DFT results

We ran r2SCAN+rVV10 on GeC4F4 (No. 18) and found that its mass density is 3.29 g/cm3, its E_hull (compound itself excluded from the hull) is 44 meV per atom, its cohesion energy is 5.66 eV per atom and its DOS(EF) is 0.06 per eV per atom.

When Tl3Mo3Se4 (No. 176) (spin-paired calculation) is calculated with r2SCAN, the formation energy from the elements is -0.54 eV per atom.

When HgCr2Se3S (No. 44) is calculated with r2SCAN, the mass density is 6.23 g/cm3, the E_hull (compound itself excluded from the hull) is 9 meV per atom and the cohesion energy is 3.30 eV per atom.

We ran PBE on Li2ZnGe (No. 216) and found that its mass density is 4.30 g/cm3, its E_hull (compound itself excluded from the hull) is 14 meV per atom, its cohesion energy is 2.34 eV per atom and its DOS(EF) is 0.03 per eV per atom. In the lab, Li2ZnGe (low-temperature β, Li2ZnSi type, P-3m1) shows a density of 3.77 g/cm³ (X-ray density, X-ray diffraction).

When YCuTe2 (No. 156) is calculated with r2SCAN, the electronic part of the relative permittivity (εel) is 10.59, the wavenumber of the lowest optical phonon at the Γ point is 69 cm^-1 and the wavenumber of the highest vibrational mode at the Brillouin zone center with TO–LO splitting is 201 cm^-1.

We ran PBE on ZnBr6 (I41/a) and found that its formation energy from the elements is -0.40 eV per atom.

When phosphorus triiodide (PI3) (No. 160) is calculated with HSE06+D3, the formation energy from the elements is -0.03 eV per atom. In experiments on PI3 (P63), the formation enthalpy is -10.9 kcal/mol (298 K, relative to white phosphorus).

We ran PBE on BaSn2F6 (P-3m1) and found that its formation energy from the elements is -2.78 eV per atom.

When CoO (P63/mmc) is calculated with r2SCAN+U, the formation energy from the elements is -1.20 eV per atom. In experiments on CoO (cubic, Fm-3m), the formation enthalpy is -237.9 kJ/mol, or -1.233 eV/atom (298.15 K).

When actinium chloride (AcCl3) (No. 176) is calculated with r2SCAN+rVV10, the shear modulus is 17 GPa and the E is 43 GPa.

When LiBa3Rh (No. 194) is calculated with r2SCAN+rVV10, fully quasi-harmonic, the fully quasi-harmonic mean linear thermal expansivity at room temperature computed with r2SCAN is 28.8 ppm/°C.

When Cd13Sb10 (No. 2) (gap: HSE06, wavelength: 589, thickness: 500) is calculated with r2SCAN+rVV10 with independent particles and HSE06's gap, where absorption reaches 1 per μm (remark: by direct transitions alone, 0.21 eV above the indirect gap), the absorption onset (α = 1 μm⁻¹) is 0.74 eV.

We ran r2SCAN+U on Ruddlesden–Popper La4Co3O10 (No. 14) and found that its mass density is 7.04 g/cm3, its E_hull (compound itself excluded from the hull) is -2 meV per atom and its DOS(EF) is 0.07 per eV per atom.

We ran PBE on Sr2AsH (No. 166) and found that its formation energy from the elements is -0.80 eV per atom.

We ran PBE on Sr2CoSbO6 (No. 12) and found that its maximum on-site magnetic moment is 2.66 μ_B, its magnetic polarization J is 0.00 T and its energy change from FM to the most stable non-FM ordering is -101 meV per magnetic atom.

When Pb2CrTaO6 (Fm-3m) is calculated with r2SCAN, the net magnetization is 0.00 μB/atom.

When NaMn4HTe4 (No. 82) is calculated with r2SCAN, the maximum on-site magnetic moment is 3.92 μ_B, the magnetic polarization J is 0.00 T and the energy change from FM to the most stable non-FM ordering is -179.7 meV per magnetic atom.

When Be2ScAlO5 (No. 9) is calculated with PBE, the net magnetization is 0.00 μB/atom.

When Ba4NBr4F (No. 23) is calculated with r2SCAN, the calculated E_gap is 1.95 eV.

When EuNiIn2 (No. 63) is calculated with PBE, the maximum on-site magnetic moment is 6.71 μ_B, the magnetic polarization J is 0.90 T, the magnitude of the spin polarisation of the Fermi-level density of states is 46 % and the energy change from FM to the most stable non-FM ordering is 7 meV per magnetic atom.

When A-site-ordered spinel CuInCr4S8 is calculated with r2SCAN, the mass density is 4.18 g/cm3, the E_hull (compound itself excluded from the hull) is -42 meV per atom and the cohesion energy is 4.11 eV per atom.

We ran r2SCAN+rVV10 on LiCaBi (No. 62) and found that its mass density is 5.54 g/cm3, its E_hull (compound itself excluded from the hull) is -85 meV per atom and its cohesion energy is 3.10 eV per atom.

We ran r2SCAN+rVV10 on Pb3WO6 (No. 146) and found that its volume is 15.3 Å^3/atom.

We ran r2SCAN+U on Fe3V3O10 (P-1) and found that its volume is 10.1 Å^3/atom.